Calculated properties

[LAK ΔSCF on r²SCAN geometries] glassy InGaZnO₄, O atom (neighbours Zn at 1.94 Å (which has 4 O), In at 2.07 Å (6 O), In at 2.18 Å (6 O), In at 2.34 Å (6 O); 3.59 Å from the defect) at an O vacancy (charge +2; the missing O was bonded to 2 Ga and 1 Zn; nearest metals Zn at 1.9 Å, Ga at 2.1 Å, Ga at 2.7 Å, In at 3.6 Å and Ga at 3.8 Å) (remark: not checked against measurements; a learned potential made the glass; includes a lasting rearrangement of the glass; without the cell's charged background, about 0.2 eV higher per unit of positive charge): O 1s XPS binding energy shift vs. the mean over O atoms in the defect-free film = -0.64 eV